gaseous ZrCl4(CO), name: carbonyltetrachlorozirconium by G0W0@ωB97X-D3(BJ)//ωB97X-D3(BJ) (remark: not checked against measurements) => EB of occupied level 1 (numbered from the HOMO, degenerate levels grouped) 11.8 eV, EB of occupied level 2 (numbered from the HOMO, degenerate levels grouped) 11.9 eV, EB of occupied level 3 (numbered from the HOMO, degenerate levels grouped) 12.0 eV, EB of occupied level 4 (numbered from the HOMO, degenerate levels grouped) 12.5 eV, EB of occupied level 5 (numbered from the HOMO, degenerate levels grouped) 13.0 eV, EB of occupied level 6 (numbered from the HOMO, degenerate levels grouped) 13.1 eV
vapor-phase conversion of W(CH₃)₆ and AlCl₃ into W(CH₃)₅Cl and Al(CH₃)Cl₂ by exchange of ligands by ωB97X-D3(BJ) => entropy of reaction at 298 K and 1 bar 20.4 J/(mol K), change in zero-point energy on reaction 1.0 kJ mol⁻¹
amorphous oxide of In and Zn in the atomic ratio 5:1, In atom (neighbours O at 2.16, 2.17, 2.18, 2.19, 2.24 and 2.27 Å; nearest metal In at 3.01 Å), defect-free, quenched sample 3 by DFT-r2SCAN (remark: not checked against measurements; a learned potential made the glass) => initial-state In 1s binding energy relative to the average for indium in the defect-free film -0.13 eV
cubic titanium nitride (space group Fm-3m, cubic), Be interstitial migration by DFT-r2SCAN => Q_Bader(Be), lowest-energy state 1.65 e, Be magnetic moment in the lowest-energy configuration 0 Bohr magnetons, relaxation volume in the lowest-energy state 8.4 Å³, shortest Be-N distance in the lowest-energy state 1.70 angstrom, shortest Be-Ti distance in the lowest-energy state 2.14 angstrom
SnO₂(110) (rutile), hydroxylated, with 4.7 terminal OH/nm² and 4.7 bridging OH/nm², O atom (in C2H6GaO; bonded to H and Ga; accepting an H bond from O, donating an H bond to O) of the adsorbed product of the step O-GaEt2* + H2O → O-GaEt(OH)* + C2H6 (earlier: GaEt3 binds at O-H and loses Et as C2H6), coverage 0.78 per nm² by PBEsol ΔSCF on r2SCAN+rVV10 geometries (remark: not checked against measurements; the product may have lower forms) => EB(O 1s) − EB(O 1s of O bonded to 2 H in gas-phase H₂O) -3.41 eV
4H-silicon carbide, Mo interstitial defect (Moᵢ), 4H polytype, charge +2, spin 1, about Cs symmetry, nucleus: Si with 4 C at 1.88 to 1.89 Å, 3.66 Å from the atom with the most spin, mean of 2 alike by PBEsol on HSE06 geometries (remark: the ground state is unsure; the isotropic part lacks core polarization) => ²⁹Si a_iso -5.54 MHz, anisotropic HF interaction constant b for ²⁹Si (defined by A∥ = a + 2b) -0.73 MHz
amorphous SiO₂ network averaging 1/6 OH group per Si atom (model stoichiometry Si₃₆O₇₅H₆), one Cl2 molecule, at one cell's bottleneck, centred 2.2 Å from the nearest atom of the undisturbed glass, closest contact Cl to H 2.75 Å by r2SCAN on r2SCAN+rVV10 geometries (remark: not checked against measurements; the glass is a bond-switching model) => permeation barrier (highest point on the lowest-barrier path through the glass, relative to the free gas) 1.09 eV, activation energy for diffusion, from the most stable site to the top of the easiest path through the glass 1.29 eV
bilayer of GaSe-type GaInSe2 (Se-In-Ga-Se from the bottom) on SnSe2 sliding from AbC AccA to AbC BaaB stacking, sites lettered from the bottom, anions in capitals, strained to a common lattice by optB86b-vdW (remark: not checked against measurements; sensitive to the choice of valence shells) => interlayer binding energy (in AbC AccA stacking) 19.86 meV/Å², activation energy for interlayer sliding from AbC AccA stacking 22.57 meV per unit cell, ΔE_slide/A out of AbC AccA stacking 1.748 meV/Å^2, sliding energy barrier per cell from AbC BaaB stacking 11.72 meV per unit cell, τ_max out of AbC AccA stacking 348 MPa
monoclinic zirconia, vacancy–Cl complex (V(O)–Cl(O)), charge -1, on the O site with 3 Zr at 2.05 to 2.16 Å, atom: O with 4 Zr at 2.16 to 2.30 Å, 3.0 Å from the defect by HSE06 ΔSCF on r2SCAN geometries (remark: such values missed their lab check) => ΔEB(O 1s) relative to the same site in the perfect lattice -0.48 eV, O 1s binding energy minus its site-averaged value in the defect-free lattice -0.23 eV
wurtzite gallium nitride, Li–In complex (Li(Ga)–In(Ga)), charge 0, spin 1, about C1 symmetry, nucleus: Li with 4 N at 1.91 to 2.26 Å, part of the defect, 2.26 Å from the atom with the most spin by DFT-HSE06 => smallest-magnitude principal value of the ⁷Li hyperfine tensor -4.31 MHz, intermediate-magnitude principal value of the ⁷Li hyperfine tensor -5.88 MHz, ⁷Li A-tensor eigenvalue with the largest absolute value -9.60 MHz
Fe monomer on Ta(100) by RPBE (remark: the same calculation in r2SCAN+rVV10 missed its lab check on barriers; functionals disagree on its spin) => Ea for hopping along the fast-diffusion direction 1.229 eV
amorphous oxide of In and Zn in the atomic ratio 1:5, Zn atom (bonded to 4 O at 1.91 to 2.09 Å), defect-free, quenched sample 6 by DFT-r2SCAN (remark: such values missed their lab check; a learned potential made the glass) => zinc-67 quadrupolar coupling C_Q 36.1 MHz, electric field gradient asymmetry parameter 0.20